First-principles data

At the scalar-relativistic r2SCAN level, the nickel–gold neutral-atom pair in isolation (lowest state found, repulsive part of V(R), classical collision of moving Ni with stationary Au, lab-frame projectile energy) (remark: not checked against measurements) shows a cross-section for nuclear stopping at an energy of 130 eV of 203 eV Å², a cross-section for nuclear stopping at an energy of 389 eV of 392 eV Å², a cross-section for nuclear stopping at an energy of 1298 eV of 747 eV Å² and a cross-section for nuclear stopping at an energy of 3894 eV of 1260 eV Å².

According to scalar-relativistic r2SCAN, the titanium–bismuth neutral-atom pair in isolation (lowest state found, repulsive part of V(R), classical collision of moving Bi with stationary Ti, lab-frame projectile energy) (remark: not checked against measurements) has a cross-section for nuclear stopping at an energy of 537 eV of 824 eV Å², a cross-section for nuclear stopping at an energy of 1610 eV of 1510 eV Å², a cross-section for nuclear stopping at an energy of 5366 eV of 2690 eV Å² and a cross-section for nuclear stopping at an energy of 16098 eV of 4280 eV Å².